Q: What does DFT-PBEsol give for BaBe$_2$P$_2$ (I4/mmm)?
A: The wavenumber of the lowest-lying optical phonon at the Brillouin zone centre (negative if imaginary) is 108.6 1/cm.

Q: What does DFT-r2SCAN give for RhPt$_3$Zn$_4$ (P4/mmm)?
A: The wavenumber of the lowest-lying optical phonon at the Brillouin zone centre (negative if imaginary) is 71.37 1/cm.

Task: estimate the PET-OMat-S (machine-learned potential) result for HfWCu$_4$ (F$\bar{4}$3m).
Answer: wavenumber of the lowest-lying optical phonon at the Brillouin zone centre (negative if imaginary) 105.1 1/cm

Q: What does Stillinger-Weber (force field) give for Zn4SeS2Te (Cm) (+1.2% uniaxial strain along [100])?
A: The wavenumber of the lowest-lying optical phonon at the Brillouin zone centre (negative if imaginary) is 84.15 1/cm.

Task: estimate the DFT-PBEsol result for Ba$_3$SrTa$_2$O$_9$ (P$\bar{3}$m1).
Answer: wavenumber of the lowest-lying optical phonon at the Brillouin zone centre (negative if imaginary) -110.5 1/cm, average electronic part of the relative permittivity 4.445, mean long-wavelength refractive index 2.108 and refractive index difference n$_e$ − n$_o$ -0.076

Task: estimate the SevenNet-l3i5 (machine-learned potential) result for Nb$_6$Cr (C2/m) ([100] axis strained uniaxially by +1%).
Answer: wavenumber of the lowest-lying optical phonon at the Brillouin zone centre (negative if imaginary) 85.03 1/cm

Q: What does MACE-MPA-0 (machine-learned potential) give for Mo$_2$Ru$_4$RhAl (R$\bar{3}$m)?
A: The wavenumber of the lowest-lying optical phonon at the Brillouin zone centre (negative if imaginary) is 103.1 1/cm.

Task: estimate the DFT-PBEsol result for In2B2PSbAs2 (Pm) (remark: doubtful: the k-mesh, or the interpolation on it, may be too coarse).
Answer: wavenumber of the lowest-lying optical phonon at the Brillouin zone centre (negative if imaginary) 51.69 1/cm

Task: estimate the DFT-HSE06 result for L10 TiAl (shear strain of +1.2% between the [001] and [110] directions).
Answer: wavenumber of the lowest-lying optical phonon at the Brillouin zone centre (negative if imaginary) 274.9 1/cm

Q: What does optB88-vdW give for TaP (I4$_1$md)?
A: The wavenumber of the lowest-lying optical phonon at the Brillouin zone centre (negative if imaginary) is 137.5 1/cm.

Q: What does DFT-r2SCAN give for Ag$_2$SiS$_3$ (Cc) (-3% [010] uniaxial strain, lateral dimensions fixed)?
A: The wavenumber of the lowest-lying optical phonon at the Brillouin zone centre (negative if imaginary) is 21.65 1/cm, the average electronic part of the relative permittivity is 6.356 and the mean long-wavelength refractive index is 2.521.

Task: estimate the DFT-r2SCAN result for B27 TiSi ((100) biaxial strain, ε = +0.8%).
Answer: wavenumber of the lowest-lying optical phonon at the Brillouin zone centre (negative if imaginary) 172.2 1/cm

Task: estimate the PET-OMat-S (machine-learned potential) result for CaHfIrAl (F$\bar{4}$3m).
Answer: wavenumber of the lowest-lying optical phonon at the Brillouin zone centre (negative if imaginary) 114.0 1/cm

Q: What does optB88-vdW give for Ba$_4$CaTe$_5$ (R$\bar{3}$m)?
A: The wavenumber of the lowest-lying optical phonon at the Brillouin zone centre (negative if imaginary) is 37.03 1/cm.

Q: What does CHGNet 0.3.0 (machine-learned potential) give for NbSnO$_4$ (P2$_1$3)?
A: The wavenumber of the lowest-lying optical phonon at the Brillouin zone centre (negative if imaginary) is 49.66 1/cm.

Q: What does DFT-PBEsol give for LaPdMnGe$_2$ (I$\bar{4}$m2) ((110) biaxial strain, ε = +2%)?
A: The wavenumber of the lowest-lying optical phonon at the Brillouin zone centre (negative if imaginary) is 69.24 1/cm.